Calculations on the gas-phase dissociation Hf(MeCp)(NMe2)3⁺ → Hf(MeCp)(NMe2)2⁺ + NMe2 with ωB97M-V//ωB97X-D3(BJ) (remark: not checked against measurements) yield a reaction energy for dissociation at 0 K of 2.37 eV.
Calculations on 4H-SiC (P63mc) with Ga on 1.56% of the C sites (7.6×10²⁰ cm⁻³) (periodic array of neutral dopants, site beside 4 Si (hexagonal), at the undoped r2SCAN lattice, site symmetry 3m, no spin-orbit coupling) with HSE06 on r²SCAN geometries (remark: not checked against measurements; another form is close in energy, and other methods may prefer it) yield a theoretical mean energy of the second-lowest minority-spin impurity band in the gap (above the valence band edge) of 1.39 eV, a theoretical bottom of the second-lowest minority-spin impurity band in the gap (above the valence band edge) of 1.25 eV, a theoretical top of the second-lowest minority-spin impurity band in the gap (above the valence band edge) of 1.76 eV, a filling of the second-lowest minority-spin impurity band in the gap of 75 %, a share on Ga of the second-lowest minority-spin impurity band in the gap of 32 % and a share of the second-lowest minority-spin intragap impurity band carried by the host atoms adjacent to the Ga dopant of 27 %.